When the etch step PF3(g) → F (on 1 Si) + PF2 (on 1 Ge) (PF3 breaking its P-F bond) on clean, dimer-reconstructed Si$_{0.5}$Ge$_{0.5}$(100) with buckled dimers in a p(2×2) cell (lateral cell size: 1.22 nm²) is calculated with HSE06-D3(BJ)//r²SCAN+rVV10 (remark: not checked against measurements; one random arrangement of the alloy), the energy of adsorption before reaction (negative = favourable) is -0.97 eV and the energy change on forming the product from the separated reactants is -1.45 eV. We ran rev-vdW-DF2//r²SCAN+rVV10 on the etch step (*O)SiF3 + F(g) → *O• + SiF4(g) (F• breaking the last Si-O back bond, from the Si side; once the site has reacted with 1 HF) on amorphous SiO$_{2}$ with 4.1×10¹⁴ F atoms/cm² (1.45 nm² cell, Si site starting with 1.56, 1.56 and 1.57 Å bonds to F and one 1.60 Å bond to O) (remark: not checked against measurements; one patch of a glass that a learned potential made; one site of one small amorphous model; the surface is metastable, as it has a lower form) and found that its adsorption energy of the reactant in the initial state, negative when bound is -0.46 eV, its net reaction energy including product desorption, relative to the separated reactants is -0.98 eV, its ΔE$_{rxn}$ (separated reactants → adsorbed products, before desorption) is -1.13 eV and its ΔE$_{des}$ of the gaseous product is 0.15 eV. When the reaction GeH2(g) + Cl* → GeH2Cl* (insertion in a surface bond) at a surface Si atom on Cl-covered Si(111) (1.15 nm² cell) is calculated with r²SCAN+rVV10 (remark: not checked against measurements), the pre-reaction adsorption energy (negative = energetically favorable) is -0.34 eV and the E(product) − E(separated reactants) is -1.84 eV. We ran HSE06-D3(BJ)//r²SCAN+rVV10 on the ligand transfer F* + AlCl(CH3)2 → Cl* + AlF(CH3)2, which hands Cl to a top Zr atom (originally bonded to 5 F and 3 O; already with 2 Cl in place of as many F) on fluorinated monoclinic ZrO2(-111), with 18.0 F per nm² (1.33 nm² cell) (remark: not checked against measurements; the starting surface has a lower form; the surface is metastable, as it has a lower form) and found that its adsorption energy of the reactant in the initial state, negative when bound is -1.53 eV and its ΔE$_{rxn}$ (separated reactants → adsorbed products, before desorption) is -1.06 eV.